Simulation summary

Crystal	System	Functional	Result
monoclinic CaGe2O5	substitutional gallium on the germanium site (6-fold site), 1 in every 8 substituted	r2SCAN+rVV10	net spin moment of the cell 1 μB; largest spin moment on one atom 0.287 μB
Mg2Zr2Zn	(001) film, about 10 Å thick (on the ordered crystal's own axes), with Cd for the outermost Mg	DFT (PBEsol)	mean distance to the nearest neighbour 2.928 Å; height between the outermost atoms 7.763 Å; distance from a replaced site to the nearest atom of the rest of the film 3.027 Å